With r²SCAN, we obtain for Mo₅B₂Si (T2) (2.5 GPa) a near-Fermi-level density of states (DOS, window half-width ≈ 0.4 eV) of 0.584 states/eV per atom.